Computed values

YScTi4Co2 in P-1, 2 + 2 superlattice by r2SCAN -> volume 17.8 Å³ per atom
Rb2SrCaAsP in Pm, 2 + 2 superlattice by r2SCAN -> electron effective mass 0.27 electron masses